Crystal	Symmetry	Case	expt.	Method	Remark	Result
Ta2NbGa2	P4/mbm	on the lattice of Ta2NbSi2	-	HSE06	-	density of states within about 0.2 eV of the Fermi level 0.273 states/eV per atom
tetragonal ZrOS	P4/nmm	-	-	r²SCAN	-	shear modulus (Hill average) 93.63 GPa; Young's modulus (Hill average) 239.3 GPa; elastic constant C11 296.4 GPa; elastic constant C12 134.4 GPa; elastic constant C13 117.6 GPa
silicon monophosphide	P-3m1, trigonal	-1% (0001) biaxial strain	-	r2SCAN+D3(BJ)	-	strain normal to the (0001) plane 0.849 %
Au3Co	P4/mmm, tetragonal	-	-	AM05	not the ground state	volume 15.6 Å³ per atom
SrThRbCsS4	P2/m, monoclinic	-	-	mBEEF	-	calculated smallest direct gap 3.036 eV
AgAu4Ni	P4/mmm, tetragonal	applied [100]–[001] shear of +1.5%	-	r²SCAN	-	lowest optical phonon at the zone centre (negative if imaginary) 45.37 cm⁻¹
AlCuNiSc	F-43m, cubic	-	-	r²SCAN	-	volume 14.1 Å³ per atom
MgCo3C	Pm-3m, cubic	keeping the Co3ZnC lattice	-	HSEsol	-	density of states within about 0.2 eV of the Fermi level 0.450 states/eV per atom; spin polarisation near the Fermi level 6.77 %; largest spin moment on one atom 1.219 μB
BaAg2GeSSe3	P1	-2% uniaxial strain along [100]	-	HSE06	-	longest distance from S to its first shell of neighbours 2.764 Å; mean transverse strain 0.615 %
AuPtCa2	Amm2, orthorhombic	-	-	HSE06	-	density of states within about 0.2 eV of the Fermi level 0.323 states/eV per atom; mean Fermi velocity 6.906 10⁵ m/s
Al4WTi3	C2, monoclinic	-	-	MACE-MPA-0 (machine-learned potential)	-	bulk modulus 144 GPa
GaPtRh2	P4/mmm, tetragonal	-	-	N12	-	volume 14.1 Å³ per atom
TiAgInSn	Pmmm	-	-	r2SCAN+SOC	-	density of states within about 0.2 eV of the Fermi level 0.458 states/eV per atom; mean Fermi velocity 4.766 10⁵ m/s
vacancy-ordered double perovskite Cs2PbCl6	Fm-3m	-	-	PBEsol	without LO-TO splitting	top optical phonon 263 cm⁻¹
ZnYAl4	P-3m1	-	-	PET-OMat-S (machine-learned potential)	-	lowest optical phonon at the zone centre (negative if imaginary) -47.33 cm⁻¹
Ta2O5	Pmmn	+1% uniaxial strain along [001]	Ta2O5 (phase not stated): thermal conductivity = 0.2 W/(m K) (thin film coating, photothermal displacement)	PBEsol	-	mean lattice thermal conductivity at 300 K 12.38 W/(m K); mean lattice thermal conductivity at 300 K with a single isotope of each element 12.39 W/(m K)